Calculated properties

r2SCAN+rVV10 gives the reaction Si-Si + HF → Si-F + H-Si of one molecule with one Si-Si bond in hydrogenated amorphous silicon (a-Si:H) containing 10% hydrogen (H12Si108 supercell) (at one 2.45 Å bond picked for a low transition state, with the attacked Si bonded to 4 Si, and the leaving Si to 4 Si at angles of 102°, 114° and 118° to the bond, in the product) (remark: a learned potential made the glass) a separation between the attacked Si and the departing Si of 3.61 Å, a distance from the molecule-derived F to the attacked Si site of 1.62 Å, a d(F_molecule–H_transferred) of 2.25 Å and a Si(leaving)–H(transferred) distance of 1.48 Å.
r2SCAN+rVV10 predicts that the reaction Si-Si + H2 → Si-H + H-Si of one molecule with one Si-Si bond in amorphous SiC:H dielectric whose H atomic fraction is 42% (represented by Si40C44H60) (at one 2.4 Å bond picked for a low transition state, with the attacked Si bonded to 3 C and 1 Si, and the leaving Si to 3 C and 1 Si at angles of 96°, 101° and 118° to the bond, in the product) (remark: the glass is a bond-switching model) has a separation between the attacked Si and the departing Si of 3.50 Å, a r(Si_attacked–H_mol) for the molecule's attacking atom of 1.48 Å, a H(attacking)–H(transferred) distance of 3.93 Å and a Si(leaving)–H(transferred) distance of 1.47 Å.